Simulation summary

Task: estimate the HSEsol result for 3C-GeC.
Answer: computed VBM–CBM gap 2.34 eV

Task: estimate the DFT-PBE result for orthorhombic ZnGeH₆ (No. 74).
Answer: ΔH_f 0.32 eV/atom

Task: estimate the PET-OMAD-S (machine-learned potential) result for monoclinic ordered PbS₀.₉Se₀.₁ (No. 12).
Answer: isotropic shear modulus μ (Hill approximation) 24.95 GPa, Young's modulus (Voigt–Reuss–Hill average) 64.68 GPa, Poisson's ratio (Hill) 0.296, polycrystalline longitudinal sound velocity 3.326 km/s, transverse wave speed c_T in a polycrystalline solid 1.790 km/s and Debye temperature from elastic wave velocities 200.8 K

Task: estimate the DFT (r2SCAN) result for tetragonal Sc₃V₃Tl₂C₂ (No. 115).
Answer: net magnetic moment μ 0.56 μB per atom

Q: What does GLLB-SC give for hexagonal YScO₃ (No. 194) (uniaxial [11̄00] strain of +1.6%, laterally clamped)?
A: The computed VBM–CBM gap is 6.28 eV.
As measured, YScO3 (amorphous) has a band gap of 6.0 eV (film).

Task: estimate the DFT-PBEsol result for rhombohedral ordered Ga₀.₇₅Al₀.₂₅P₀.₇₅As₀.₂₅ (No. 160) (-4.5% (112̄0) biaxial strain).
Answer: reciprocal of the direction-averaged inverse hole effective mass 0.260 m0, E_strain 47.97 meV/atom and mean in-plane stress (negative in compression) -8.293 GPa

Task: estimate the MACE-MPA-0 (machine-learned potential) result for orthorhombic Ti₂RhAl₃ (No. 25).
Answer: average volume per atom 15.4 A^3/atom

Q: What does DFT-PBEsol give for Hg6S5Se (P-4m2) (on the lattice of Cd6S5Se) (remark: doubtful)?
A: The elastic tensor component C44 is 19.88 GPa, the Poisson's ratio (Hill) is 0.411, the polycrystalline longitudinal sound velocity is 3.250 km/s, the transverse wave speed c_T in a polycrystalline solid is 1.261 km/s and the Debye temperature from elastic wave velocities is 145.1 K.

Task: estimate the DFT (r2SCAN) result for orthorhombic Sr₂TiSnO₆ (No. 38) (at the lattice parameters of Ba₂TiSnO₆).
Answer: reciprocal of the direction-averaged inverse hole effective mass 1.216 m0

Task: estimate the DFT-PBEsol result for trigonal SnGeSi (No. 164).
Answer: DOS near E_F (about ±0.2 eV) 0.053 states/eV per atom

Q: What does DFT (r2SCAN) give for trigonal Pb₆SeTe₅ (No. 164) (uniaxial [112̄0] strain of +2%) (remark: doubtful)?
A: The average electron effective mass is 0.15 m0.

Q: What does MACE-MPA-0 (machine-learned potential) give for TcN (Pm-3m) (at 3 GPa)?
A: The average volume per atom is 10.9 A^3/atom.

Q: What does MEAM (force field) give for cubic MnFe (No. 221)?
A: The polycrystalline longitudinal sound velocity is 5.742 km/s, the transverse wave speed c_T in a polycrystalline solid is 3.090 km/s and the Debye temperature from elastic wave velocities is 448.4 K.

Q: What does PET-OMat-S (machine-learned potential) give for cubic La₂CrFeO₆ (No. 225) (remark: not the ground state)?
A: The bulk elastic modulus is 50 GPa.

Task: estimate the CHGNet 0.3.0 (machine-learned potential) result for orthorhombic ordered Mg₀.₂₅Cd₀.₅Zn₀.₁₂₅Hg₀.₁₂₅Te (No. 44) (+1% (001) biaxial strain).
Answer: E_strain 0.231 meV/atom and mean in-plane stress (negative in compression) 0.116 GPa

Task: estimate the DFT (r2SCAN) result for KLuSn2O6 (P4/mmm).
Answer: reciprocal of the direction-averaged inverse hole effective mass 1.512 m0

Task: estimate the PBE+D3(BJ) result for hexagonal LuTe (No. 187).
Answer: DOS near E_F (about ±0.2 eV) 0.986 states/eV per atom, mean Fermi speed 3.792 10⁵ m/s and ΔE relative to the B1 phase -33.36 meV/atom

Q: What does DFT-PBE give for orthorhombic MnFe₂Co₂ (No. 69)?
A: The DOS near E_F (about ±0.2 eV) is 1.373 states/eV per atom, the electron spin polarization in an energy window around E_F is -16.98 % and the max. atomic spin moment m_s is 2.325 μ_B.

Task: estimate the DFT-PBEsol result for trigonal ordered In₀.₂₅Al₀.₇₅N (No. 156) (uniaxial [0001] strain of -3.6%).
Answer: average volume per atom 11.4 A^3/atom

Task: estimate the DFT-PBEsol result for tetragonal Pt₅Rh₃ (No. 139).
Answer: computed VBM–CBM gap 0.00 eV

Q: What does WC give for cubic FeTe (No. 225) (remark: not the ground state)?
A: The net magnetic moment μ is 1.39 μB per atom.

Task: estimate the DFT (r2SCAN) result for monoclinic ordered YSc₀.₅In₁.₅N₃ (No. 5).
Answer: average electron effective mass 0.19 m0

Q: What does WC give for tetragonal Fe (No. 139)?
A: The net magnetic moment μ is 0.00 μB per atom.
Experiment gives Fe (bct, I4/mmm) a saturation moment per atom of 2.2 μB (40 K, 0.8 nm film on MgO(001), Au capped, polarised neutron reflection).

Task: estimate the rev-vdW-DF2 result for monoclinic Pb₂SnO₃ (No. 11) (uniaxial [100] strain of -3.6%, laterally clamped).
Answer: mean nearest-neighbour distance 2.262 Å, min. Pb–1NN distance 2.329 Å and distance from Pb to its farthest first-shell neighbor 2.370 Å